Simulation summary

Al-terminated θ-CuAl2(110) / CsCl-type RhAl(110) junction, stacking from bottom to top, 5:8 coincidence cell, strain ≤ 0.4%, close-packed rows rotated by 22° from one crystal to the next by r²SCAN + Landauer transport (remark: this method missed its lab check on sharp joins of pure metals; an idealized interface) => specific resistance (resistance × area) 2.72 fΩ m², average interface reflection coefficient for electrons coming from the CuAl2 below 75.2 %, mean reflection probability, electrons incident from upper RhAl 45.4 %, ballistic Landauer conductance per unit area 0.2216 ×10¹⁵ S/m²
rearranged form of bare β-Si3N4(0001), after replacing 2 N by 3 O at 2.0 places per nm², 1.50 nm² slab cell by HSE06//r²SCAN+rVV10 (remark: a rebuilt layer, which a real surface needn't reach) => energy of the highest occupied electronic state in the slab's upper half, with the vacuum level at zero -7.25 eV, LUMO energy of the top half of the slab with respect to the vacuum level -2.67 eV
oxygen interstitial (O_i) in a-In-Ga-Zn-O with In:Ga:Zn = 3:2:1, at a site where it rests at charge 0 as a peroxide ion, with O bonded to Ga at 1.89 Å, Ga at 2.06 Å, and O bonded to Ga at 2.08 Å, In at 2.15 Å, In at 2.34 Å, Fermi level at the conduction band minimum, against ½O2 by r2SCAN (remark: a learned potential made the glass; not checked against measurements, and a related check on crystals missed; one site in one model) => formation energy at charge 0 0.77 eV, formation energy at charge -2 -0.19 eV
α-cristobalite SiO2(101) with 4.9 single silanols per nm², reaction O-H* + HfBr4 → O-HfBr3* + HBr (first ligand exchange), 1.63 nm² cell by transition-state theory on r²SCAN+rVV10 (remark: this method missed its lab check on barriers; a lower path may exist) => base-10 logarithm of the per-site rate (s⁻¹, per free site) of barrier crossing from the gas at 1 Torr and 200 °C 3.7, base-10 logarithm of the per-site rate (s⁻¹, per free site) of barrier crossing from the gas at 1 Torr and 300 °C 3.0, base-10 logarithm of the per-site rate (s⁻¹, per free site) of barrier crossing from the gas at 1 Torr and 400 °C 2.5, log10(k/s⁻¹) from the adsorbed state at 100 °C 4.2, log10(k/s⁻¹) from the adsorbed state at 200 °C 6.0, log10(k/s⁻¹) from the adsorbed state at 300 °C 7.2